When interstitial nitrogen in 4H-SiC (space group No. 186) (4H polytype, charge +2, spin 1/2, about Cs symmetry, nucleus: Si with 3 C at 1.83 to 1.86 Å and 1 N at 1.84 Å, 1.84 Å from the atom with the most spin, mean of 2 alike) is calculated with DD-PBE0 on HSE06 geometries, the Voronoi spin population of the atom is 0.000 electrons.